Simulation summary

| Compound | Space group | Case | experimental value | Functional | Result |
|---|---|---|---|---|---|
| Sr$_{3}$Cl$_{2}$F$_{4}$ | I4/mmm, tetragonal | - | - | r²SCAN | shear modulus 31 GPa; Young's modulus 80 GPa |
| Hf$_{3}$N$_{4}$ | Pnma, orthorhombic | - | Hf3N4 (cubic Th3P4 type, I-43d): band gap = 1.8 eV (nearly direct; spectroscopy combined with theory, soft X-ray spectroscopy) | r²SCAN | calculated band-gap energy 0.37 eV |
| MnU4N8 | I4/mmm | - | - | HSE | calculated band-gap energy 0.23 eV |
| Ca$_{3}$Cu$_{4}$WO$_{8}$ | C2/m, monoclinic | - | - | HSE | volume 14.7 Å3/atom |
| YMoB$_{4}$ | Pbam, orthorhombic | (211)-oriented surface | - | r2SCAN+rVV10 | E$_{vac}$ − E$_{VBM}$ (semilocal DFT) 4.25 eV; electron affinity (semilocal DFT) 3.94 eV |
| Ti$_{5}$TaBi$_{2}$ | P4/mmm, tetragonal | - | - | r²SCAN | bulk modulus B$_{0}$ 119 GPa |
| ordered BaGe$_{1.5}$Si$_{0.5}$ | Imm2, orthorhombic | - | - | r2SCAN+rVV10 | shear modulus 25 GPa; Young's modulus 63 GPa |
| MgGaAlSnO6 | Pna21 | - | - | r²SCAN | volume 10.7 Å3/atom |
| V$_{14}$N$_{15}$ | P$\bar{6}$m2, hexagonal | - | - | GGA-PBEsol | bulk modulus B$_{0}$ 357 GPa |
| SrPbO$_{3}$ | R$\bar{3}$, rhombohedral | - | - | r²SCAN | shear modulus 38 GPa; Young's modulus 101 GPa |
| CuZn2ScS4 | I-42m | (102) surface, slab: large | - | the study of adsorption in HSE06 (starting from r2SCAN's structures) | E$_{ads}$ of CO (HSE06) -0.51 eV |
| SrLa$_{2}$O$_{3}$S | R3m, rhombohedral | - | - | HSE | calculated band-gap energy 4.09 eV |